First-principles data

Formula	Symmetry	System	Theory	Remark	Result
tetragonal TiTaZrAl5	P4/mmm, No. 123	-	r2SCAN-L	-	average DOS within approximately ±0.2 eV of the Fermi level 0.407 states/eV per atom
tetragonal Sr2IrAuC	P4/mmm, No. 123	-	MS0	-	average DOS within approximately ±0.2 eV of the Fermi level 0.339 states/eV per atom
tetragonal MoRuHg	I4mm, No. 107	with the lattice vectors of MoRuAu	OFR2	-	average DOS within approximately ±0.2 eV of the Fermi level 0.607 states/eV per atom; average band velocity magnitude at EF 3.319 10⁵ m/s
tetragonal MoPt2Au	P4/mmm, No. 123	-	AM05	-	average DOS within approximately ±0.2 eV of the Fermi level 0.645 states/eV per atom; average band velocity magnitude at EF 4.802 10⁵ m/s
tetragonal Y3LiCu2	P4/mmm, No. 123	-	r2SCAN+D3(BJ)+SOC	-	average DOS within approximately ±0.2 eV of the Fermi level 0.641 states/eV per atom
tetragonal Au2CuSbSe4	I-42m, No. 121	at a pressure of 1 GPa	GGA-PBEsol	-	average DOS within approximately ±0.2 eV of the Fermi level 0.453 states/eV per atom
Hf2Zn	I4/mmm	-	r2SCAN meta-GGA	-	average DOS within approximately ±0.2 eV of the Fermi level 0.653 states/eV per atom; average band velocity magnitude at EF 4.215 10⁵ m/s; direction-averaged ωp 4.316 eV; ħω_p,ab 4.738 eV; ħω_p,c 3.314 eV; direction-averaged ρλ 12.76 10⁻¹⁶ Ω m²
orthorhombic Ta2PtPd	Cmmm, No. 65	(001) plane strained biaxially by +1.5%	optB88-vdW	-	average DOS within approximately ±0.2 eV of the Fermi level 0.672 states/eV per atom; average band velocity magnitude at EF 5.221 10⁵ m/s; mean in-plane stress (negative in compression) 6.762 GPa
tetragonal Ti2Tl	I4/mmm, No. 139	-	DFT-LDA	-	average DOS within approximately ±0.2 eV of the Fermi level 0.878 states/eV per atom; average band velocity magnitude at EF 2.725 10⁵ m/s
Gd3ScO	Pm-3m	at 6 GPa	AM05+U	not the ground state	average DOS within approximately ±0.2 eV of the Fermi level 0.836 states/eV per atom; spin polarization around the Fermi energy -16.76 %; largest on-site spin moment 6.993 μB
tetragonal TiAgAu	I4mm, No. 107	-	WC	-	average DOS within approximately ±0.2 eV of the Fermi level 0.582 states/eV per atom; average band velocity magnitude at EF 2.257 10⁵ m/s; spin polarization around the Fermi energy 32.94 %; largest on-site spin moment 0.301 μB
Ir5CuAl4	P4/mmm	-	WC	-	average DOS within approximately ±0.2 eV of the Fermi level 0.273 states/eV per atom
orthorhombic TiGaSi	Cmcm, No. 63	+2.4% (001) biaxial strain, out-of-plane dimension fixed	HSE06 hybrid DFT	-	average DOS within approximately ±0.2 eV of the Fermi level 0.360 states/eV per atom; elastic strain energy 14.93 meV per atom; mean in-plane stress (negative in compression) 6.410 GPa
orthorhombic In2GaAsBi2	Imm2, No. 44	-	HSE06 hybrid DFT	-	average DOS within approximately ±0.2 eV of the Fermi level 0.030 states/eV per atom
A15 Cr3Si	-	-	r2SCAN+rVV10	-	average DOS within approximately ±0.2 eV of the Fermi level 0.647 states/eV per atom
tetragonal Hf3CuZn2	P4/mmm, No. 123	-	GGA-PBEsol	-	average DOS within approximately ±0.2 eV of the Fermi level 0.876 states/eV per atom
trigonal TiSnTe4	P3m1, No. 156	(0001) plane strained biaxially by +1.5%	DFT-LDA	-	average DOS within approximately ±0.2 eV of the Fermi level 0.580 states/eV per atom; elastic strain energy 2.401 meV per atom; mean in-plane stress (negative in compression) 1.124 GPa
tetragonal TiRhCu	I4mm, No. 107	-	r2SCAN-L	-	average DOS within approximately ±0.2 eV of the Fermi level 0.482 states/eV per atom; average band velocity magnitude at EF 2.822 10⁵ m/s
monoclinic ordered PtSi0.75Ge0.25	Pm, No. 6	-	r2SCAN+SOC	-	average DOS within approximately ±0.2 eV of the Fermi level 0.229 states/eV per atom
In5N2P2As	R3m	-	optB88-vdW	-	average DOS within approximately ±0.2 eV of the Fermi level 0.080 states/eV per atom
rhombohedral WB2	R-3m, No. 166	-	GGA-PBEsol	-	average DOS within approximately ±0.2 eV of the Fermi level 0.297 states/eV per atom
tetragonal CuSiP2	I-42d, No. 122	with the lattice vectors of CuGeP2	SCAN	-	average DOS within approximately ±0.2 eV of the Fermi level 0.564 states/eV per atom
Ca4Pd	Pm-3m	-	r2SCAN meta-GGA	-	average DOS within approximately ±0.2 eV of the Fermi level 0.686 states/eV per atom
monoclinic Ta5Ru	C2/m, No. 12	-	r2SCAN meta-GGA	-	average DOS within approximately ±0.2 eV of the Fermi level 0.671 states/eV per atom
monoclinic TaNb5N3	Cm, No. 8	-	r2SCAN+SOC	-	average DOS within approximately ±0.2 eV of the Fermi level 0.367 states/eV per atom
cubic Ti3TaN	Pm-3m, No. 221	with the lattice vectors of Hf3TaN	r2SCAN meta-GGA	-	average DOS within approximately ±0.2 eV of the Fermi level 0.598 states/eV per atom
rhombohedral Mn2Nb5	R-3m, No. 166	-	AM05	-	average DOS within approximately ±0.2 eV of the Fermi level 0.820 states/eV per atom
YRh2Ga3	P6/mmm	-	r2SCAN meta-GGA	-	average DOS within approximately ±0.2 eV of the Fermi level 0.523 states/eV per atom; direction-averaged ωp 4.435 eV; ħω_p,ab 3.571 eV; ħω_p,c 5.788 eV; direction-averaged ρλ 13.53 10⁻¹⁶ Ω m²; ρ0λ within the basal plane 18.61 10⁻¹⁶ Ω m²
tetragonal Ta2Ir	I4/mmm, No. 139	-	optPBE-vdW	-	average DOS within approximately ±0.2 eV of the Fermi level 0.852 states/eV per atom; average band velocity magnitude at EF 5.045 10⁵ m/s
trigonal La2AgIn3	P3m1, No. 156	at a pressure of 1.5 GPa	DFT-LDA	-	average DOS within approximately ±0.2 eV of the Fermi level 0.286 states/eV per atom
Al3BN2Sb2	P3m1	-	HISS	-	average DOS within approximately ±0.2 eV of the Fermi level 0.144 states/eV per atom
hexagonal CaCuGe	P-6m2, No. 187	with the lattice vectors of SrCuGe	r2SCAN meta-GGA	-	average DOS within approximately ±0.2 eV of the Fermi level 0.486 states/eV per atom; average band velocity magnitude at EF 6.109 10⁵ m/s; direction-averaged ωp 5.024 eV; ħω_p,ab 5.835 eV; ħω_p,c 2.760 eV; direction-averaged ρλ 14.46 10⁻¹⁶ Ω m²